Ca3MgN in Pm-3m, Pb substituting for Mg, 1 in 8 by r2SCAN+rVV10 → electronic DOS in a window of about ±0.4 eV centered on the Fermi energy 0.608 states/eV per atom
Sr<sub>2</sub>Si<sub>3</sub> in Cmcm, No. 63 by HSE12s → electronic DOS in a window of about ±0.4 eV centered on the Fermi energy 0.395 states/eV per atom